Simulation summary

PBEsol run on Co₃Ti₃GeSi₂ in #174, -1.5% uniaxial strain along [0001] finished: average DOS within approximately ±0.2 eV of the Fermi level = 0.853 states/eV per atom, E_strain = 1.934 meV atom⁻¹, uniaxial stress σ (positive in tension) = -2.769 GPa
r2SCAN run on OsCaBa₂O₆ in #87 (remark: not the ground state) finished: average DOS within approximately ±0.2 eV of the Fermi level = 0.452 states/eV per atom, spin polarization near the Fermi level = 99.98 %, highest spin magnetic moment among all atomic sites = 1.405 μ_B